Computed values

According to DFT (r2SCAN), the recoil ejection of HfBr from the surface of a-HfO2, initially bare, with O swapped for 2 Br at 0.8 nm⁻² (kick along the outward normal to the group HfBr as a whole with ligands that it shared with its neighbours, which has 5 Hf-O and 1 Br-Hf bonds to the surface and whose Hf lies 1.65 Å below the highest atom, 1.19 nm² cell at 0 K) (remark: not checked against measurements; a learned potential made the glass) has a frozen-atom removal energy (to take neutral HfBr far away with every atom frozen) of 20.48 eV.
According to RPBE on r2SCAN geometries, the recoil ejection of CuF from the surface of (111) surface of copper, initially bare, with 6.1 fluorine atoms added per square nanometer (kick along the outward normal to the group CuF as a whole with ligands that it shared with its neighbours, which has 9 Cu-Cu and 2 F-Cu bonds to the surface and whose Cu lies 1.44 Å below the highest atom, 0.66 nm² cell at 0 K) (remark: the same calculation in r2SCAN missed its lab check on differences between elements' cohesive energies) has a frozen-atom removal energy (to take neutral CuF far away with every atom frozen) of 3.31 eV.